Calculated properties

Si dangling bond (backed by three O) with As in place of the Si near the interface of SiO2 on Si(110), at a depth of 4.3 Å in amorphous SiO$_{2}$ from interface 2 by r2SCAN (remark: one site in one model; not checked against measurements) → passivation reaction energy (negative if exothermic) exchanging atoms with grey As and Si (Fermi level at mid-gap of Si) 2.02 eV